Relaxed structures from a DFT study of an ordered monolayer of the phosphonic acid C18H39O3P (R-PO(OH)2 → RPO3* + H2, R = octadecyl) on bare Rh(111)

They can include metastable forms, forms that only their symmetry keeps from distorting, and reference structures, such as a clean host or a free molecule. Many lattices were held, and may come from another functional. Learned potentials proposed many of the starting structures, and made any amorphous part.

A slab (36 C, 74 H, 6 O, 2 P and 28 Rh atoms), relaxed in rev-vdW-DF2 with the first 14 atoms held:
146
Lattice="-6.6964 -6.9591 0 4.0178 -2.3197 0 0 0 54" pbc="T T F"
Rh -2.678 -7.732 1
Rh -4.018 -5.413 1
Rh -1.339 -5.413 1
Rh -2.679 -3.093 1
Rh 0 -3.093 1
Rh 2.679 -3.093 1
Rh 1.339 -0.773 1
Rh -5.357 -6.186 3.187
Rh -2.678 -6.186 3.187
Rh 0 -6.186 3.187
Rh -1.339 -3.866 3.187
Rh 1.339 -3.866 3.187
Rh 0 -1.546 3.187
Rh 2.679 -1.546 3.187
Rh -4.019 -6.953 5.373
Rh -1.331 -6.954 5.378
Rh -2.672 -4.639 5.38
Rh 0.003 -4.641 5.41
Rh -1.342 -2.329 5.4
Rh 1.34 -2.326 5.367
Rh 0 -0.007 5.366
Rh -5.352 -7.695 7.533
Rh -2.676 -7.733 7.496
Rh 2.697 -3.091 7.516
Rh -4.04 -5.432 7.568
Rh -1.332 -5.431 7.564
Rh -2.677 -3.086 7.577
Rh -0.009 -3.099 7.556
O 2.673 -2.965 9.52
O -5.318 -7.738 9.562
O -1.444 -5.463 9.596
O -3.977 -5.436 9.608
O -2.674 -3.211 9.612
O 0.104 -3.023 9.581
P 1.378 -2.263 10.025
P -2.7 -4.688 10.091
H -3.04 -8.972 11.617
C 1.513 -2.295 11.807
C -2.68 -4.731 11.904
H -0.54 -4.478 12.046
H -3.923 -7.527 12.107
H 1.475 -3.361 12.091
H -2.734 -5.803 12.165
H -3.619 -4.265 12.256
H -1.447 -3.002 12.349
H 0.636 -1.798 12.254
C 2.83 -1.66 12.261
C -1.442 -4.088 12.552
H -5.434 -6.492 13.528
C 3.131 -1.988 13.717
H 3.106 -3.087 13.852
H -2.191 -7.319 14.064
C -1.345 -4.35 14.065
C -2.216 -8.419 14.184
H -1.371 -5.442 14.243
H 0.807 -4.172 14.16
H 2.33 -1.592 14.37
H -2.239 -3.94 14.576
H -0.045 -2.683 14.565
C -0.072 -3.781 14.707
H -3.784 -6.368 15.488
C -5.941 -6.459 15.635
H 0.706 -0.6 15.756
H -4.542 -4.857 15.991
C -4.591 -5.955 16.123
C 0.102 -4.099 16.199
H 2.262 -3.967 16.17
H -2.724 -8.375 16.284
H 0.061 -5.195 16.346
H 1.463 -2.47 16.645
H -0.749 -3.686 16.775
C 1.423 -3.569 16.774
H -2.167 -6.207 17.462
C -4.325 -6.303 17.583
H -4.377 -7.401 17.714
H -2.934 -4.695 17.947
C -2.981 -5.792 18.087
H -5.137 -5.891 18.214
C 1.664 -3.908 18.25
H -0.192 -1.486 18.158
H -2.399 -2.686 18.388
H 3.057 -2.295 18.642
C -1.01 -1.073 18.779
H 0.841 -3.496 18.866
H -0.567 -6.032 19.434
C -2.725 -6.129 19.552
H -2.776 -7.227 19.69
H -1.335 -4.517 19.909
C -1.382 -5.614 20.056
H 1.417 -1.303 20.139
H -3.539 -5.713 20.176
C -0.745 -1.405 20.252
H -0.789 -2.502 20.395
H -6.045 -6.749 20.62
C 0.603 -0.887 20.764
H 2.458 -3.311 20.877
H -2.983 -3.516 21.405
C -1.123 -5.94 21.524
H -1.17 -7.037 21.669
H 0.262 -4.321 21.877
C 0.219 -5.418 22.027
H -3.661 -8.07 22.115
H -1.938 -5.523 22.146
C 0.874 -1.212 22.235
H 0.828 -2.308 22.384
H -4.424 -6.556 22.597
C -4.473 -7.653 22.741
H 0.062 -0.794 22.862
H -1.38 -3.308 23.378
C 0.479 -5.742 23.495
H -3.584 -4.519 23.641
H 1.859 -4.12 23.86
C -2.198 -2.898 24.002
H -2.04 -7.87 24.1
H -0.338 -5.326 24.116
C -4.202 -7.98 24.211
H 2.453 -2.118 24.356
H -2.814 -6.36 24.58
C -2.858 -7.457 24.722
H -5.017 -7.568 24.837
H 0.219 -3.104 25.365
C -1.94 -3.233 25.47
H -1.98 -4.331 25.603
H -0.57 -1.609 25.865
C -0.604 -2.708 25.991
H -4.455 -5.326 26.107
H 1.256 -5.149 26.09
C -2.598 -7.786 26.193
H -2.627 -8.884 26.333
H -1.237 -6.151 26.593
C -1.268 -7.25 26.723
H -3.425 -7.386 26.81
H 1.828 -2.874 27.358
C -0.345 -3.063 27.456
H -0.369 -4.163 27.566
H 0.997 -1.419 27.944
C 0.985 -2.52 27.975
H -2.865 -5.049 28.122
H -1.174 -2.68 28.079
C -5.035 -5.272 28.193
H -5.04 -6.371 28.315
H 0.298 -5.925 28.705
C -3.72 -4.707 28.729
H -1.861 -7.219 28.804
H 1.176 -2.826 29.016
H -3.539 -5.017 29.77

A slab (36 C, 74 H, 6 O, 2 P and 28 Rh atoms), relaxed in rev-vdW-DF2 with the first 14 atoms held:
146
Lattice="-6.6964 -6.9591 0 4.0178 -2.3197 0 0 0 54" pbc="T T F"
Rh -2.678 -7.732 1
Rh -4.018 -5.413 1
Rh -1.339 -5.413 1
Rh -2.679 -3.093 1
Rh 0 -3.093 1
Rh 2.679 -3.093 1
Rh 1.339 -0.773 1
Rh -5.357 -6.186 3.187
Rh -2.678 -6.186 3.187
Rh 0 -6.186 3.187
Rh -1.339 -3.866 3.187
Rh 1.339 -3.866 3.187
Rh 0 -1.546 3.187
Rh 2.679 -1.546 3.187
Rh -4.024 -6.958 5.372
Rh -1.334 -6.954 5.366
Rh -2.673 -4.635 5.366
Rh 0.006 -4.63 5.402
Rh -1.336 -2.319 5.408
Rh 1.342 -2.324 5.381
Rh 0 -0.009 5.378
Rh -2.678 -7.734 7.496
Rh -4.048 -5.434 7.534
Rh -1.333 -5.429 7.517
Rh -5.352 -7.7 7.569
Rh -2.679 -3.08 7.554
Rh -0.005 -3.096 7.581
Rh 2.698 -3.089 7.563
O -1.451 -5.462 9.521
O -5.312 -7.752 9.612
O -3.991 -5.439 9.563
O -2.687 -3.209 9.577
O 0.107 -3.032 9.617
O 2.672 -2.974 9.593
P -2.708 -4.692 10.023
P 1.376 -2.273 10.092
H -1.787 -6.787 11.606
C -2.613 -4.791 11.805
C 1.432 -2.276 11.906
H -1.726 -1.932 12.039
H -3.479 -6.745 12.104
H -1.71 -4.224 12.089
H 2.336 -1.694 12.162
C -2.503 -6.25 12.255
H -3.483 -4.281 12.251
H 0.559 -4.213 12.342
H 0.562 -1.697 12.267
C 1.501 -3.672 12.547
H -5.117 -5.957 13.494
C -2.062 -6.354 13.707
H -1.123 -5.781 13.842
H -2.777 -8.364 14.032
C 1.776 -3.632 14.062
H -1.312 -3.262 14.144
C -1.84 -7.79 14.158
H 2.708 -3.062 14.241
H -2.804 -5.866 14.368
H -3.028 -3.278 14.546
H 0.974 -3.067 14.577
C -2.093 -2.703 14.695
H -4.394 -7.467 15.432
C -1.38 -7.878 15.606
H -4.471 -4.966 15.733
H 0.614 -0.619 15.932
C -5.157 -6.986 16.074
H -0.77 -4.644 16.147
C -1.734 -2.706 16.187
H -2.13 -7.397 16.262
H -0.804 -2.125 16.341
H -2.468 -4.702 16.612
H 1.501 -4.498 16.765
C -1.536 -4.12 16.751
H 2.971 -2.015 17.386
C -4.726 -7.062 17.532
H -3.801 -6.469 17.673
H 1.276 -2.118 17.862
C 2.2 -1.528 18.015
H -0.134 -6.094 18.117
H -5.489 -6.575 18.169
C -1.13 -4.174 18.229
H -0.204 -3.586 18.378
H -1.828 -6.194 18.592
C -0.904 -5.602 18.742
H -1.902 -3.677 18.847
H -0.406 -1.194 19.339
C 2.613 -1.601 19.48
H -3.161 -7.966 19.631
H 1.915 -3.616 19.809
C 2.839 -3.027 19.966
H -3.506 -5.281 20.074
H 1.841 -1.114 20.107
C -0.49 -5.685 20.215
H 0.435 -5.095 20.371
H -1.182 -7.71 20.55
C -4.277 -4.798 20.705
H -1.26 -5.199 20.844
H 0.223 -2.701 21.292
C 3.249 -3.104 21.433
H 0.155 -0.194 21.586
H -1.474 -2.798 21.762
C -0.548 -2.212 21.919
H -2.859 -6.807 22.033
H 2.478 -2.615 22.059
C -3.863 -4.891 22.176
H -2.939 -4.301 22.336
H -4.553 -6.917 22.507
C -3.631 -6.324 22.662
H -0.616 -6.729 22.808
H 0.853 -4.21 23.251
C -0.138 -2.291 23.386
H 0.786 -1.7 23.539
H -0.842 -4.305 23.728
C 0.085 -3.718 23.878
H -2.231 -8.337 24.006
H -0.909 -1.801 24.012
C -3.219 -6.412 24.134
H -2.292 -5.826 24.29
H -3.925 -8.428 24.485
C -2.998 -7.841 24.632
H -3.988 -5.921 24.761
H -2.547 -3.398 25.225
C 0.5 -3.787 25.346
H 1.43 -3.202 25.487
H -0.219 -5.789 25.721
C 0.715 -5.21 25.854
H -5.638 -7.531 26.007
H -0.263 -3.283 25.969
C -2.583 -7.911 26.102
H -1.648 -7.336 26.245
H 3.382 -2.951 26.492
C -6.397 -7.014 26.625
H -3.344 -7.4 26.722
H -1.94 -4.921 27.21
C 1.148 -5.27 27.319
H -1.93 -2.381 27.437
H -3.622 -4.941 27.775
C -2.676 -4.378 27.824
H 0.4 -4.75 27.944
H 1.6 -2.1 28.019
C -5.977 -7.064 28.095
H -5.026 -6.514 28.219
H -0.076 -2.074 28.604
C 0.881 -1.528 28.628
H -2.703 -8.839 28.706
H -2.328 -4.4 28.869
H 1.242 -1.534 29.668

A slab (36 C, 74 H, 6 O, 2 P and 28 Rh atoms), relaxed in rev-vdW-DF2 with the first 14 atoms held:
146
Lattice="-6.6964 -6.9591 0 4.0178 -2.3197 0 0 0 54" pbc="T T F"
Rh -2.678 -7.732 1
Rh -4.018 -5.413 1
Rh -1.339 -5.413 1
Rh -2.679 -3.093 1
Rh 0 -3.093 1
Rh 2.679 -3.093 1
Rh 1.339 -0.773 1
Rh -5.357 -6.186 3.187
Rh -2.678 -6.186 3.187
Rh 0 -6.186 3.187
Rh -1.339 -3.866 3.187
Rh 1.339 -3.866 3.187
Rh 0 -1.546 3.187
Rh 2.679 -1.546 3.187
Rh -6.694 -6.956 5.364
Rh -4.013 -6.955 5.381
Rh -1.334 -6.951 5.392
Rh -2.676 -4.639 5.396
Rh 0.001 -4.642 5.396
Rh -1.34 -2.325 5.373
Rh 1.341 -2.324 5.362
Rh -2.685 -7.741 7.519
Rh -4.016 -5.411 7.546
Rh 2.677 -3.092 7.5
Rh 1.337 -0.801 7.525
Rh -1.338 -5.405 7.574
Rh -2.673 -3.08 7.559
Rh 0.019 -3.076 7.561
O -2.652 -7.862 9.529
O -4.102 -5.481 9.57
O -1.332 -5.29 9.611
O -0.034 -3.062 9.604
O -2.57 -3.043 9.592
O 1.319 -0.77 9.555
P -5.371 -6.246 10.022
P -1.31 -3.812 10.087
H 3.095 -1.905 11.635
C -5.48 -6.229 11.806
C -1.33 -3.764 11.901
H -1.431 -7.486 12.101
H -3.465 -4.032 12.067
H -0.01 -1.018 12.114
H -4.59 -6.721 12.231
H -1.298 -2.689 12.153
C -2.763 -9.206 12.271
H -2.546 -5.509 12.33
H -0.381 -4.208 12.254
C -2.554 -4.426 12.552
H 1.486 -2.075 13.535
C -3.062 -8.888 13.729
H -3.044 -7.789 13.87
C -2.632 -4.192 14.071
H 2.269 -3.567 14.06
H -0.762 -6.713 14.185
C 2.289 -2.469 14.19
H -2.614 -3.103 14.267
H -6.277 -6.964 14.38
H -3.909 -5.879 14.563
H -1.727 -4.601 14.563
C -3.892 -4.783 14.719
H -0.165 -2.22 15.488
C 1.991 -2.124 15.642
H -4.661 -7.984 15.774
H 0.597 -3.735 15.977
C 0.641 -2.638 16.121
H -2.198 -6.945 16.197
C -4.056 -4.485 16.216
H 2.791 -2.531 16.29
H -0.001 -5.71 16.377
H -5.408 -6.125 16.651
C -1.354 -7.346 16.792
H -3.2 -4.902 16.781
H -1.784 -2.404 17.461
C 0.374 -2.307 17.583
H 0.424 -1.21 17.726
H -1.015 -3.921 17.932
C -0.969 -2.824 18.082
H -3.75 -7.135 18.18
H 1.185 -2.723 18.211
C -1.589 -7.025 18.272
H -1.546 -5.929 18.422
H -2.977 -8.646 18.654
C -2.93 -7.549 18.799
H -4.781 -5.123 18.881
H 0.638 -4.926 19.44
C -1.222 -2.5 19.549
H -1.176 -1.403 19.694
H -2.602 -4.12 19.904
C -2.56 -3.024 20.056
H -5.357 -7.323 20.156
H -0.403 -2.915 20.167
C -3.196 -7.227 20.273
H -3.15 -6.131 20.424
H 2.1 -1.882 20.63
C -4.545 -7.745 20.78
H -2.383 -7.647 20.896
H -0.951 -5.137 21.411
C 1.206 -5.024 21.526
H 1.251 -3.928 21.674
H -0.172 -6.647 21.883
C -0.132 -5.551 22.032
H -1.992 -3.122 22.142
H -0.281 -0.573 22.134
C -4.816 -7.427 22.253
H -4.772 -6.331 22.406
H 0.487 -2.087 22.612
C 0.533 -0.99 22.758
H -4.002 -7.846 22.877
H -2.549 -5.339 23.374
C -0.392 -5.226 23.499
H -0.345 -4.129 23.643
H -1.774 -6.845 23.869
C -1.734 -5.746 24.004
H 0.424 -5.642 24.121
H 2.121 -3.111 24.119
C 0.264 -0.668 24.23
H -2.379 -8.85 24.377
H -1.114 -2.295 24.606
C -1.077 -1.197 24.742
H 1.083 -1.078 24.852
H -4.158 -5.538 25.344
C -2 -5.403 25.467
H -1.962 -4.304 25.594
H -3.369 -7.027 25.867
C -3.339 -5.926 25.981
H -1.182 -5.803 26.095
H 0.521 -3.336 26.128
C 2.681 -3.181 26.212
H 2.706 -2.082 26.345
H 1.331 -4.82 26.63
C 1.355 -3.72 26.748
H -0.506 -1.254 26.83
H -1.765 -8.085 27.334
C -3.613 -5.558 27.439
H -3.603 -4.457 27.537
H -4.941 -7.212 27.925
C -4.94 -6.11 27.954
H -2.784 -5.924 28.072
H -1.063 -3.619 28.148
C 1.104 -3.362 28.214
H 1.094 -2.262 28.32
H -0.187 -5.038 28.757
C -0.203 -3.936 28.761
H 1.953 -3.717 28.826
H -5.137 -5.804 28.994
H -0.389 -3.61 29.796

A slab (18 C, 37 H, 3 O, 1 P and 16 Rh atoms), relaxed in rev-vdW-DF2 with the first 8 atoms held:
75
Lattice="-2.6785 -4.6394 0 4.0178 -2.3197 0 0 0 54" pbc="T T F"
Rh 1.339 -5.413 1
Rh 0 -3.093 1
Rh 2.679 -3.093 1
Rh 1.339 -0.773 1
Rh -1.339 -3.866 3.187
Rh 1.339 -3.866 3.187
Rh 0 -1.547 3.187
Rh 2.679 -1.547 3.187
Rh -2.676 -4.638 5.373
Rh 0.002 -4.639 5.388
Rh -1.338 -2.322 5.374
Rh 1.34 -2.32 5.374
Rh 1.34 -5.412 7.532
Rh 2.674 -3.09 7.501
Rh 1.338 -0.788 7.545
Rh 0.013 -3.08 7.556
O 1.408 -5.457 9.559
O -1.352 -5.355 9.578
O -0.061 -3.101 9.606
P -1.33 -3.875 10.059
H 3.2 -2.27 11.65
C -1.453 -3.876 11.855
H -1.593 -2.82 12.145
H 0.321 -1.166 12.241
H -0.493 -4.216 12.283
C 0.044 -0.1 12.329
H 1.694 -3.027 13.501
C 0.947 -6.731 13.759
H 0.607 -5.678 13.8
H 2.884 -4.044 14.33
C 2.505 -3.005 14.258
H -2.205 -4.476 14.447
H 0.054 -3.651 15.334
H 1.494 -1.564 15.515
C 1.916 -2.584 15.604
C 0.835 -3.537 16.113
H 1.269 -4.546 16.255
H 2.726 -2.509 16.358
H -1.653 -4.202 17.14
H -0.278 -2.079 17.263
C 0.176 -3.078 17.414
C -0.89 -4.046 17.929
H -0.432 -5.04 18.103
H 0.953 -2.94 18.192
H 3.297 -2.39 18.934
H 1.978 -4.9 19.03
C -1.578 -3.571 19.208
C 1.376 -6.86 19.726
H 0.5 -0.889 19.913
H -0.816 -3.408 19.996
H 1.537 -2.879 20.722
H 0.215 -5.388 20.808
C 0.677 -6.376 20.996
C 2.293 -2.706 21.514
H 2.757 -3.693 21.705
H 1.434 -6.205 21.788
H -0.228 -3.364 22.522
H 1.128 -1.233 22.593
C 1.593 -2.22 22.783
C 0.534 -3.19 23.308
H 1 -4.176 23.496
H 2.351 -2.045 23.573
H -1.985 -3.835 24.343
H -0.622 -1.715 24.394
C -0.155 -2.702 24.582
C -1.209 -3.67 25.118
H -0.745 -4.659 25.293
H 0.609 -2.526 25.365
H 1.669 -4.523 26.224
H 2.982 -2.029 26.195
C 2.139 -5.507 26.406
C 1.096 -6.487 26.94
H -1.102 -3.015 27.175
H 0.213 -0.504 27.176
H 0.614 -6.11 27.856

A slab (18 C, 37 H, 3 O, 1 P and 16 Rh atoms), relaxed in rev-vdW-DF2 with the first 8 atoms held:
75
Lattice="2.6785 4.6394 0 -5.3571 0 0 0 0 54" pbc="T T F"
Rh -2.679 1.546 1
Rh 0 1.546 1
Rh -1.339 3.866 1
Rh 1.339 3.866 1
Rh -4.018 0.773 3.187
Rh -1.339 0.773 3.187
Rh -2.679 3.093 3.187
Rh 0 3.093 3.187
Rh -5.352 0.004 5.374
Rh -4.016 2.317 5.384
Rh -1.344 2.321 5.379
Rh 0.001 4.634 5.376
Rh -0.002 1.575 7.547
Rh -1.34 3.867 7.523
Rh 1.363 3.859 7.53
Rh -2.699 1.531 7.555
O 1.599 3.943 9.544
O -2.72 1.282 9.598
O -0.19 1.713 9.583
P -1.327 0.759 10.052
H -2.106 4.163 11.646
C -1.281 0.641 11.847
H 0.644 4.514 12.101
H -1.623 1.595 12.284
C 0.109 0.228 12.363
H -4.588 1.114 12.387
H -3.258 3.281 13.648
H -0.691 3.283 13.552
C -2.644 4.2 13.738
C -1.276 3.836 14.314
H -0.505 0.214 14.45
H -3.379 0.121 14.521
H -1.913 2.053 15.352
H 0.629 2.157 15.386
C -1.361 2.986 15.582
C 0.004 2.63 16.17
H -1.968 3.512 16.344
H 0.537 3.559 16.457
H -0.604 0.766 17.079
H -3.432 0.904 17.175
C -0.08 1.697 17.377
C -4.072 1.342 17.966
H -0.712 2.158 18.16
H -3.559 2.271 18.287
H -1.978 4.083 18.823
H 0.541 4.247 18.958
C -4.153 0.376 19.147
C -2.789 0.032 19.746
H -4.802 0.807 19.934
H -2.29 0.964 20.078
H -0.685 2.762 20.586
H -3.527 2.936 20.739
C -0.19 3.696 20.92
C 1.172 3.358 21.524
H -0.847 4.118 21.706
H 1.666 4.293 21.858
H 0.596 1.449 22.365
H -2.248 1.619 22.527
C 1.09 2.384 22.698
C -2.907 2.047 23.308
H 0.431 2.807 23.482
H -2.412 2.982 23.637
H -3.489 0.145 24.159
H -0.981 0.298 24.332
C -2.994 1.08 24.489
C -1.638 0.744 25.105
H -3.654 1.511 25.267
H -1.136 1.679 25.422
H 0.449 3.499 25.983
H -2.376 3.651 26.166
C 0.948 4.435 26.301
C 2.311 4.11 26.912
H -2.388 0.243 27.069
H 0.128 0.385 27.28
H -3.134 3.412 27.76

A slab (18 C, 37 H, 3 O, 1 P and 16 Rh atoms), relaxed in rev-vdW-DF2 with the first 8 atoms held:
75
Lattice="2.6785 4.6394 0 -5.3571 0 0 0 0 54" pbc="T T F"
Rh -2.679 1.546 1
Rh 0 1.546 1
Rh -1.339 3.866 1
Rh 1.339 3.866 1
Rh -4.018 0.773 3.187
Rh -1.339 0.773 3.187
Rh -2.679 3.093 3.187
Rh 0 3.093 3.187
Rh -2.681 0.012 5.378
Rh -4.017 2.32 5.371
Rh -1.33 2.319 5.381
Rh 2.675 4.632 5.376
Rh -0.003 1.52 7.541
Rh -1.336 3.87 7.515
Rh 1.321 3.88 7.53
Rh -2.655 1.563 7.564
O 1.005 3.766 9.533
O 0.208 1.327 9.566
O -2.638 1.848 9.613
P 1.304 2.324 10.051
H 1.498 4.559 11.735
C 1.173 2.42 11.849
H 0.087 2.331 12.037
H -3.708 1.528 12.291
C 1.699 3.737 12.445
H -2.558 3.69 12.558
H -1.407 1.549 13.581
H -0.068 4.035 13.637
C 1.031 4.053 13.785
C -1.257 0.774 14.359
H 1.246 3.256 14.523
H -0.174 0.787 14.595
H -3.142 1.153 15.341
H -1.77 3.289 15.377
C -2.063 1.157 15.599
C -1.69 2.523 16.173
H -1.941 0.381 16.38
H -0.624 2.516 16.477
H -3.62 2.956 17.047
H -4.905 0.426 17.153
C -2.557 2.936 17.361
C -2.178 4.296 17.947
H -2.494 2.164 18.152
H -1.12 4.271 18.277
H -1.442 0.111 18.785
H -0.035 2.206 18.923
C -0.385 0.078 19.119
C -0.002 1.432 19.715
H -3.024 3.943 19.908
H -4.306 1.396 20.057
H -1.951 1.89 20.537
H -0.549 3.985 20.687
C -0.897 1.856 20.879
C -0.517 3.21 21.477
H -0.864 1.082 21.67
H 0.537 3.176 21.821
H -2.467 3.664 22.298
H -3.75 1.122 22.46
C -1.413 3.631 22.641
C -3.714 0.343 23.245
H -1.38 2.854 23.429
H -2.659 0.309 23.585
H -0.303 0.792 24.076
H 1.085 2.888 24.26
C -4.606 0.754 24.416
C 1.134 2.097 25.033
H -1.893 4.608 25.196
H -3.164 2.061 25.358
H -0.798 2.536 25.899
H -2.082 0.006 26.103
C 0.259 2.492 26.224
C 0.664 3.83 26.842
H 0.309 1.695 26.989
H 1.706 3.797 27.202
H 0.022 4.096 27.696

A slab (18 C, 37 H, 3 O, 1 P and 20 Rh atoms), relaxed in rev-vdW-DF2 with the first 10 atoms held:
79
Lattice="-5.3571 -4.6394 0 4.0178 -2.3197 0 0 0 54" pbc="T T F"
Rh -1.339 -5.413 1
Rh -2.679 -3.093 1
Rh 0 -3.093 1
Rh 2.679 -3.093 1
Rh 1.339 -0.773 1
Rh -4.018 -3.866 3.187
Rh -1.339 -3.866 3.187
Rh 1.339 -3.866 3.187
Rh 0 -1.547 3.187
Rh 2.679 -1.547 3.187
Rh 0.001 -4.652 5.384
Rh -5.347 -4.637 5.379
Rh -2.673 -4.644 5.377
Rh -1.35 -2.324 5.363
Rh 1.337 -2.313 5.36
Rh -1.326 -5.421 7.548
Rh 0.008 -3.083 7.507
Rh 2.675 -3.108 7.507
Rh -2.671 -3.06 7.579
Rh 1.314 -0.797 7.56
O -3.958 -5.437 9.603
O -1.411 -5.399 9.575
O -2.64 -3.17 9.634
P -2.689 -4.664 10.079
H -0.501 -4.468 11.839
C -2.657 -4.773 11.873
H -1.462 -2.153 12.046
H -2.809 -5.85 12.071
H -3.542 -4.247 12.27
C -1.352 -4.275 12.517
C -1.353 -2.804 12.935
H 0.794 -2.556 13.024
H -1.171 -4.884 13.422
H -2.233 -2.611 13.58
H -0.17 -0.296 13.559
C -0.075 -2.455 13.702
C -0.065 -1.069 14.346
H -3.269 -5.539 14.498
H 0.076 -3.21 14.501
H -0.952 -0.96 15
H -0.275 -5.607 15.114
C 1.206 -0.807 15.159
H -1.964 -3.873 15.842
C -4.116 -4.088 15.857
H 1.318 -1.607 15.918
H 1.072 -3.972 16.517
H -0.936 -6.338 16.578
C -2.794 -3.809 16.573
H -0.598 -2.216 17.228
H -2.602 -4.605 17.319
C -2.751 -2.447 17.265
H 2.435 -2.324 17.929
H 0.44 -4.699 17.998
C -1.422 -2.161 17.965
C 2.633 -3.125 18.669
H -1.22 -2.961 18.705
H 0.77 -0.571 18.652
H -1.562 -5.324 19.347
H 1.803 -3.069 19.4
C -0.062 -0.52 19.381
C -1.377 -6.126 20.089
H -3.241 -3.564 20.117
H 0.135 -1.324 20.118
H -2.221 -6.071 20.803
C -0.07 -5.833 20.828
H -0.264 -3.683 20.768
C -0.073 -4.472 21.523
H -3.901 -4.307 21.578
H -1.941 -1.883 21.571
H 1.002 -2.002 22.144
H -0.926 -4.425 22.227
C 1.22 -4.144 22.27
C 1.193 -2.762 22.925
H -2.613 -2.596 23.043
H 3.351 -2.436 22.994
H 0.333 -2.704 23.616
C 2.48 -2.409 23.67
H -2.929 -6.04 24.111
H 2.676 -3.122 24.488

A slab (18 C, 37 H, 3 O, 1 P and 20 Rh atoms), relaxed in rev-vdW-DF2 with the first 10 atoms held:
79
Lattice="-5.3571 -4.6394 0 4.0178 -2.3197 0 0 0 54" pbc="T T F"
Rh -1.339 -5.413 1
Rh -2.679 -3.093 1
Rh 0 -3.093 1
Rh 2.679 -3.093 1
Rh 1.339 -0.773 1
Rh -4.018 -3.866 3.187
Rh -1.339 -3.866 3.187
Rh 1.339 -3.866 3.187
Rh 0 -1.547 3.187
Rh 2.679 -1.547 3.187
Rh -5.351 -4.636 5.374
Rh -2.672 -4.641 5.394
Rh -0.001 -4.647 5.381
Rh -1.348 -2.324 5.36
Rh 1.337 -2.316 5.352
Rh 0.008 -3.077 7.506
Rh 2.671 -3.109 7.504
Rh 1.337 -0.795 7.536
Rh -1.341 -5.41 7.564
Rh -2.659 -3.071 7.59
O -1.286 -5.5 9.61
O -4.038 -5.391 9.555
O -2.757 -3.111 9.656
P -4.018 -3.918 10.086
H 0.003 -1.184 11.495
C -4.091 -4.108 11.879
H -3.125 -4.559 12.171
H 3.162 -2.144 12.213
C 0.091 -0.393 12.259
H -0.132 -5.435 12.358
H -0.842 -2.818 12.961
C 0.239 -1.074 13.621
H 1.232 -1.563 13.675
C -0.849 -2.131 13.832
H -1.844 -1.643 13.819
H -1.744 -4.696 14.403
H 0.219 -0.331 14.441
H 0.305 -3.421 15.132
C -0.694 -2.943 15.118
C -1.771 -4.018 15.279
H -2.771 -3.541 15.258
H 2.593 -1.914 15.862
H -0.714 -2.265 15.994
H -0.643 -5.352 16.558
C -1.628 -4.844 16.559
C -2.735 -5.885 16.744
H -3.717 -5.374 16.764
H 1.62 -3.781 17.317
H -1.612 -4.165 17.434
C 2.782 -2.088 18.011
H -0.257 -0.287 17.985
C 1.669 -3.12 18.204
H 0.691 -2.6 18.241
H -3.326 -3.356 18.767
H -2.535 -6.059 18.894
H -1.2 -2.167 19.429
C 1.837 -3.972 19.463
C 0.729 -5.01 19.652
H -0.252 -4.496 19.68
H -4.248 -5.256 20.231
H 1.878 -3.311 20.35
H -2.141 -4.044 20.89
C -3.124 -3.534 20.916
H -1.196 -6.387 21.107
C -4.23 -4.575 21.105
H 0.175 -2.493 21.686
H -3.09 -2.868 21.799
H -3.096 -5.898 22.394
C 1.271 -0.759 22.386
H -0.815 -1.312 22.547
C 0.174 -1.81 22.559
H -0.835 -4.358 23.149
H -4.087 -4.72 23.261
H 1.295 -3.136 23.845
C 0.31 -2.632 23.842
C -0.8 -3.67 24.01
H -1.789 -3.187 24.081
H 0.316 -1.95 24.712
H -0.658 -4.277 24.919

A slab (18 C, 37 H, 3 O, 1 P and 20 Rh atoms), relaxed in rev-vdW-DF2 with the first 10 atoms held:
79
Lattice="-5.3571 -4.6394 0 4.0178 -2.3197 0 0 0 54" pbc="T T F"
Rh -1.339 -5.413 1
Rh -2.679 -3.093 1
Rh 0 -3.093 1
Rh 2.679 -3.093 1
Rh 1.339 -0.773 1
Rh -4.018 -3.866 3.187
Rh -1.339 -3.866 3.187
Rh 1.339 -3.866 3.187
Rh 0 -1.547 3.187
Rh 2.679 -1.547 3.187
Rh -1.341 -6.951 5.359
Rh -2.669 -4.635 5.382
Rh 0.006 -4.644 5.378
Rh -1.34 -2.332 5.385
Rh 1.328 -2.323 5.362
Rh 2.686 -3.082 7.505
Rh 1.335 -0.786 7.507
Rh -1.363 -5.434 7.553
Rh -2.667 -3.099 7.572
Rh 0.007 -3.059 7.567
O -1.286 -5.422 9.581
O 0.03 -3.154 9.609
O -2.761 -3.063 9.626
P -0.03 -4.638 10.088
C -0.15 -4.656 11.892
H -1.032 -2.666 11.882
H 1.449 -2.284 12.038
H -0.981 -5.354 12.096
H 0.766 -5.123 12.29
C -0.411 -3.289 12.547
C 0.852 -2.521 12.939
H -0.025 -0.543 13.024
H -1 -3.466 13.465
H -2.938 -4.874 13.554
H 1.483 -3.168 13.579
C 0.505 -1.24 13.702
C -3.659 -5.171 14.342
H -0.589 -5.549 14.499
H -0.22 -1.49 14.503
H -3.12 -5.882 14.998
H -2.143 -2.964 15.089
C -4.072 -3.941 15.156
H 0.205 -3.573 15.842
C -2.912 -3.221 15.842
H -4.81 -4.249 15.923
H 2.628 -3.314 16.504
C 0.685 -4.26 16.566
H -2.419 -3.909 16.556
H 0.972 -1.559 17.213
H -0.094 -4.5 17.317
C 1.844 -3.54 17.254
H -1.977 -5.951 17.924
C 1.428 -2.245 17.953
H -1.702 -1.901 17.989
H -3.641 -4.189 18.633
H 0.631 -2.467 18.69
C 2.583 -1.536 18.66
H -1.239 -3.952 19.34
C -3.189 -4.884 19.367
H 3.04 -2.226 19.396
H -3.988 -5.11 20.1
H 1.134 -4.517 20.106
C -2.029 -4.19 20.08
H -1.564 -4.896 20.794
C -2.423 -2.909 20.818
H -0.455 -2.02 20.763
C -1.239 -2.239 21.515
H -3.208 -3.139 21.566
H 1.955 -2.554 21.555
H -4.98 -4.719 22.134
H -0.782 -2.956 22.224
C 2.425 -3.269 22.257
C 3.64 -2.61 22.914
H -2.51 -5.216 22.993
H 1.66 -3.485 23.029
H 0.097 -1.012 23.604
C -2.048 -5.96 23.664
H -1.146 -5.503 24.101
H 2.599 -1.509 24.486
